Simulation summary

W2MoPtTe8 [Pm] was studied in r2SCAN+D3(BJ), where its density of states within about 0.4 eV of the Fermi level equals 0.433 states/eV per atom.
Cd3SnTe4 [P4/mmm] was studied in r2SCAN meta-GGA (remark: doubtful), where its density of states within about 0.4 eV of the Fermi level equals 0.195 states/eV per atom.